DFT results

Q: What does LC-ωPBE-D3(BJ)/SMD//B3LYP-D4 give for the H₃PO₄-assisted Si(NH₂)₃-NHSi(OH)₃ + H2O reaction (aqueous Si–N cleavage, silicon nitride cluster model) (3 additional explicit water molecules, 1 M etchant, associative pathway, not the lowest path found) (remark: this method missed its lab check; ωB97M-V's Si-N barriers are far below those from measured etch rates)?
A: The Gibbs energy barrier at 25 °C (largest rise from the reactants or any minimum reached first) is 54.1 kJ/mol.

Q: What does r2SCAN meta-GGA give for an O atom (bonded to 1 Ga and 3 Zn; 3.65 Å from the defect) at an O vacancy holding two H (charge +2; as one H on metal and a hydroxyl; the missing O was bonded to 2 In and 2 Zn; nearest metals In at 2.0 Å, Zn at 2.5 Å, In at 2.8 Å, Zn at 3.1 Å and Zn at 3.5 Å) in non-crystalline In–Ga–Zn oxide with [In]:[Ga]:[Zn] = 1:1:2 (remark: not checked against measurements; a learned potential made the glass; without the cell's charged background, about 0.2 eV higher per unit of positive charge; with the core hole its sign may differ)?
A: The initial-state O 1s binding-energy shift (relative to its element's mean in the defect-free film) is 0.34 eV and the initial-state O 1s binding-energy shift (relative to the same atom without the defect) is 0.12 eV.

Q: What does HSE06 ΔSCF on r2SCAN geometries give for a Ga atom (neighbours O at 1.79, 1.86, 1.86 and 1.89 Å; nearest metal Zn at 3.11 Å) in melt-quenched amorphous InGaZnO$_4$ (quench rate 270 K/ps) (defect-free, quenched sample 2) (remark: not checked against measurements; a learned potential made the glass)?
A: The core-level Ga 2p binding-energy shift (relative to its element's mean in the defect-free film) is 0.24 eV.

Q: What does DFT-LDA give for polar orthorhombic (Pca21) ZrO$_2$ with La on 6.25% of the cation sites and compensating vacancies on 1.56% of the O sites (stress-free, one quasi-random Zr30La2O63 cell, uniform polarization reversal through the tetragonal structure) (remark: the same calculation in r2SCAN+rVV10 missed its lab check; real films switch at far lower fields)?
A: The intrinsic coercive field from the path's steepest slope (forward) is 8.9 MV/cm and the intrinsic coercive field from the path's steepest slope (backward) is 6.3 MV/cm.

Task: estimate the LAK result for the titanium iridium germanide TiIrGe (space group Pnma) (r2SCAN structure, axes b < a < c).
Answer: mean Fermi velocity 2.41 ×10⁵ m/s

Task: estimate the ωB97M-V//ωB97X-D3(BJ) result for the gas-phase dissociative electron attachment e⁻ + AlEtCl2 → AlCl2 + C2H5⁻ (remark: not checked against measurements).
Answer: thermochemical threshold energy at 0 K 3.66 eV

Task: estimate the PBEsol (partly with r2SCAN force constants) + T-matrix and Boltzmann transport result for oxygen vacancies in wurtzite beryllium monoxide (space group P6$_3$mc) (charge +2, no free-carrier scattering, 1e20 defects/cm³, averaged over directions) (remark: the same calculation in r2SCAN missed its lab check on dopants that give free carriers; the defect's scattering is probably a little low; a lower structure may have been missed; this charge state may not be the stable one).
Answer: lattice thermal conductivity at 200 K 250 W/(m K), lattice thermal conductivity at 400 K 132 W/(m K) and lattice thermal conductivity at 600 K 94.2 W/(m K)

Task: estimate the LAK on r2SCAN geometries result for an In atom (bonded to 6 O; to 5 O without the defect; 3.45 Å from the defect) at an O vacancy (charge +2; the missing O was bonded to 3 In; nearest metals In at 2.1 Å, In at 2.3 Å, In at 2.5 Å, In at 2.9 Å and In at 3.4 Å) in amorphous In-Ga-Zn oxide (In:Ga:Zn = 10:1:1) (remark: such values missed their lab check, which had only other elements; a learned potential made the glass).
Answer: quadrupole coupling C_Q of ¹¹⁵In -331 MHz

Q: What does PBE0-D3(BJ) on r2SCAN+rVV10 geometries give for the reaction Al-O + CH3OH → Al-OCH3 + H-O of one molecule with one Al-O bond in amorphous-phase Al$_2$O$_3$ (at one 1.81 Å bond picked as typical, with the attacked Al bonded to 4 O, and the leaving O to 4 Al at angles of 105°, 106° and 109° to the bond) (remark: a learned potential made the glass; a higher saddle may lie on the way)?
A: The calculated gap of the cell at Γ (at the transition state) is 6.00 eV.

Task: estimate the r2SCAN-D4/SMD//B3LYP-D4 with 12 explicit outer waters result for the aqueous half-reaction [Mo(OH)4(H2O)2] + H⁺ + e⁻ ⇌ [Mo(OH)3(H2O)3] (remark: the method's mean absolute error on like measurements is 0.30 V).
Answer: standard reduction potential vs SHE -0.42 V

Task: estimate the r2SCAN+rVV10 result for the reaction O-AlCl2* + OH → O-AlCl(OH)* + Cl (ligand's substitution by a radical; following O-H* + AlCl3 → O-AlCl2* + HCl; the grafted Al is bonded to one O and one OH of the surface) on α-cristobalite SiO2(101) with 4.9 single silanols per nm² (1.63 nm² cell) (remark: not checked against measurements; an electron probably moves on adsorption; the surface has already gained unpaired spins).
Answer: activation barrier (from the adsorbed state) 0.22 eV and overall barrier (largest rise from any state to a later one, desorption included) 0.55 eV

Q: What does rev-vdW-DF2 give for HCHO adsorbed on Ir(111) precovered with 13.6 F per nm² (1.03 nm² cell)?
A: The net Bader charge on the adsorbate is 0.25 e, the work function change on adsorption is -1.05 eV and the highest harmonic wavenumber of the adsorbate is 3032 cm-1.

Task: estimate the r2SCAN+rVV10//rev-vdW-DF2 result for the reaction SiHCl3* → SiCl3* + H* on W(110) (remark: not checked against measurements).
Answer: reaction energy (each species adsorbed separately) -2.35 eV

Q: What does RPBE at r2SCAN's lattice give for the complex formed by a substitutional Sn dopant and a N interstitial in c-elemental silicon (charge -1, Cs symmetry, local vibrational mode: the 3rd highest of 3, mostly of atoms other than the defect's N)?
A: The harmonic wavenumber (64-site cell, one k-point) is 540 cm-1.

Task: estimate the r2SCAN+rVV10 result for Si(CH3)3Cl/Cu$_2$O(111) (clean surface) (coverage 0.81 per nm², intact) (remark: at best metastable, as a reacted form is lower in r2SCAN+rVV10).
Answer: net Bader charge on the adsorbate 0.07 e and vacuum level shift on adsorption -1.06 eV

Task: estimate the r2SCAN+rVV10 result for (1-ethyl-1,4-cyclohexadiene)(ethylbenzene)ruthenium adsorbed on a full inhibitor layer of acetylacetone (enol) (bound by Hacac → C5H7O2* + ½ H2; 3.4 per nm²) on clean (100)-oriented TiN surface (1.78 nm² cell) (remark: not checked against measurements).
Answer: molecular adsorption energy (negative if bound) -0.70 eV

Q: What does scalar-relativistic LDA give for an isolated neutral Cu–Cd atom pair (lowest electronic state found, relative to the separate atoms) (remark: not checked against measurements)?
A: The interaction energy (0.3 Å apart) is 8693.5 eV, the interaction energy (0.35 Å apart) is 5834.1 eV, the interaction energy (0.4 Å apart) is 4057.5 eV, the interaction energy (0.45 Å apart) is 2926.2 eV, the interaction energy (0.5 Å apart) is 2104.3 eV and the interaction energy (0.6 Å apart) is 1104.2 eV.

Q: What does ωB97M-V without VV10//ωB97X-D3(BJ) give for gaseous Sb(NMe2) (name: (dimethylamido)antimony) (remark: a ground state's spin is unsure)?
A: The dipole moment is 0.90 D.

Task: estimate the ωB97M-V//ωB97X-D3(BJ) result for the electron-induced heterolytic cleavage PHBr$_2$ → PHBr⁺ + Br⁻ in the gas phase (remark: not checked against measurements).
Answer: thermochemical threshold energy at 0 K 8.25 eV

Task: estimate the r2SCAN+rVV10 result for Si$_2$Cl$_6$ on the (001) face of fluorinated monoclinic HfO$_2$ with 7.6 bridging F/nm² (coverage 0.95 per nm², intact) (remark: partly dissociated, with a bond stretched by over 18%; one of several forms of this termination; the surface is metastable, as it has a lower form).
Answer: shortest bond from adsorbate Cl to surface Hf 2.52 Å, shortest bond from adsorbate Si to surface O 1.66 Å, largest change in Si-Cl bond length on adsorption 0.502 Å and largest change in Si-Si bond length on adsorption 0.042 Å

Task: estimate the rev-vdW-DF2 result for Rh(100) with one Rh atom 3.7 Å below the surface replaced by Ge (remark: this method missed its lab check on pure metals).
Answer: substitution energy (Ge taken from solid Ge, Rh returned to solid Rh) -0.57 eV

Q: What does HSE06 on r2SCAN geometries give for an In atom (bonded to 5 O; 2.71 Å from the defect) at interstitial H (charge -1; as H on metal; nearest metals Ga at 1.6 Å, Zn at 2.1 Å, In at 2.7 Å, Zn at 3.2 Å and Ga at 3.3 Å) in non-crystalline In–Ga–Zn oxide with [In]:[Ga]:[Zn] = 1:3:6 (remark: such values missed their lab check, which had only other elements; a learned potential made the glass; usually not the lowest form at this charge; includes a lasting rearrangement of the glass)?
A: The quadrupole coupling C_Q of ¹¹⁵In is -263 MHz.

Task: estimate the RPBE//r2SCAN+rVV10 result for the etch step ClF3(g) → Cl (on 3 Nb) + 3 F (each on 3 Nb) (ClF3 breaking its Cl-F bond) on bare Nb(110) (1.23 nm² cell) (remark: not checked against measurements).
Answer: reaction energy (from the separated reactants to the product) -13.42 eV

Q: What does DD-PBE0 on r2SCAN geometries give for an extra In atom in amorphous sp²-bonded BN (mean over cells' lowest sites) (remark: not checked against measurements; the glass is a bond-switching model; charge or spin leaves the guest in some cells; this method may prefer other sites)?
A: The transition level above valence band (+2/+1) is 0.28 eV.

Q: What does a collision-limit estimate on ωB97M(2)//PBE0-D3(BJ) give for the gas-phase reaction [Y(OMe)3]2 → 2 Y(OMe)3 (remark: not checked against measurements)?
A: The log10 of an upper bound on the high-pressure rate constant in s⁻¹ (200 °C) is -6.9, the log10 of an upper bound on the high-pressure rate constant in s⁻¹ (300 °C) is -2.0 and the log10 of an upper bound on the high-pressure rate constant in s⁻¹ (400 °C) is 1.5.

Q: What does r2SCAN meta-GGA give for Ru migration by the interstitial mechanism in CoSi2 (space group Fm-3m)?
A: The Bader charge of Ru (at the transition state) is -1.06 e, the magnetic moment of Ru (at the transition state) is 0.04 μB, the relaxation volume (at the transition state) is 13.9 Å³, the shortest Ru-Si distance (at the transition state) is 2.27 Å and the shortest Ru-Co distance (at the transition state) is 2.82 Å.

Q: What does harmonic transition-state theory on optB88-vdW//rev-vdW-DF2 give for ZnF* → Zn* + F* on Ru(0001) (remark: the same calculation in rev-vdW-DF2 missed its lab check on barriers)?
A: The log10 of the forward rate constant in s⁻¹ (200 °C) is 8.7, the log10 of the forward rate constant in s⁻¹ (300 °C) is 9.3, the log10 of the forward rate constant in s⁻¹ (400 °C) is 9.7 and the log10 of the backward rate constant in s⁻¹ (300 °C, per site at unit coverages) is 11.0.

Task: estimate the DD-PBE0 + transition-state theory with r2SCAN prefactors result for oxygen vacancy (V_O) in amorphous indium gallium zinc oxide with In:Ga:Zn = 2:3:1 (remark: a learned potential made the glass; not checked against measurements).
Answer: standard deviation over samples of the activation energy of the defect's diffusivity (charge +2, 100 to 400 °C) 0.30 eV

Task: estimate the r2SCAN meta-GGA result for a Gd-on-Si substitution in 4H-carborundum (4H polytype, quasi-cubic (k) Si site, charge -1).
Answer: displacement of Gd from the lattice site 0.04 Å

Q: What does LAK on r2SCAN geometries give for an O atom (bonded to 2 In, 1 Ga and 1 Zn; 3.81 Å from the defect) at an O vacancy (charge +2; the missing O was bonded to 2 In and 1 Ga; nearest metals In at 2.4 Å, Ga at 2.6 Å, Ga at 2.8 Å, In at 3.0 Å and Ga at 3.2 Å) in non-crystalline In–Ga–Zn oxide with [In]:[Ga]:[Zn] = 1:2:1 (remark: such values missed their lab check; a learned potential made the glass)?
A: The quadrupole coupling C_Q of ¹⁷O is 1.07 MHz.

Task: estimate the PBE0-D3(BJ)//ωB97X-D3(BJ) result for the gas-phase dissociative ionization e⁻ + TaCl4(dmae) → TaCl4 + dmae⁺ (rearranged) + 2 e⁻ (dmae: 2-dimethylaminoethoxo) (remark: not checked against measurements).
Answer: thermochemical threshold energy at 0 K 9.75 eV

Task: estimate the transition-state theory on r2SCAN+rVV10 result for one HF molecule in borophosphosilicate glass with three B and two P to 14 Si (modelled as Si28B6P4O75) (at one cell's bottleneck, in a ring of 9 Si, 2 B, 2 P and 13 O atoms, centred 2.33 Å from the nearest atom of the undisturbed glass, closest contact H to O 1.65 Å) (remark: not checked against measurements; the glass is a bond-switching model; for the intact gas, which may also react with the glass; uncertain by an order of magnitude or more; a real film may be far more permeable).
Answer: log10 of the permeability in mol/(m s Pa) (that cell's, dilute gas, 200 °C) -13.2, log10 of the permeability in mol/(m s Pa) (that cell's, dilute gas, 400 °C) -13.7 and log10 of the permeability in mol/(m s Pa) (that cell's, dilute gas, 900 °C) -14.0